{"compound": "sodium calcium antimonide Na₄CaSb₂", "space_group": "R3̄m", "method": "MS-PBEl", "calculated electronic band gap [eV]": 1.07}
{"compound": "AgSn", "space_group": "Cmcm", "method": "HISS+SOC", "remark": "doubtful: it relaxed to a cell whose proportions differ from the given one's by over 8%", "calculated electronic band gap [eV]": 0.00}
{"compound": "barium hafnium selenide BaHfSe₃", "space_group": "R3̄c", "method": "SOGGA11-X", "calculated electronic band gap [eV]": 3.02}
{"compound": "post-perovskite calcium stannate", "method": "AM05", "calculated electronic band gap [eV]": 2.68, "measured": "CaSnO3 (perovskite, Pnma): optical gap 4.44 eV"}
{"compound": "Bi₂STeBr₂", "space_group": "P3m1", "system": "lattice parameters set to Bi₂STeCl₂ values", "method": "LDA", "calculated electronic band gap [eV]": 1.01}
{"compound": "GePb₃", "space_group": "I4̄2d", "method": "r2SCAN", "calculated electronic band gap [eV]": 0.00}
{"compound": "indium vanadate", "space_group": "Pnc2", "method": "HSE06", "calculated electronic band gap [eV]": 3.69}
{"compound": "B19 NbPt", "system": "+1.6% [001] uniaxial strain, lateral dimensions fixed", "method": "PBEsol", "calculated electronic band gap [eV]": 0.00, "measured": "unstrained NbPt (phase not stated): band gap 0 eV (a metal, no gap)"}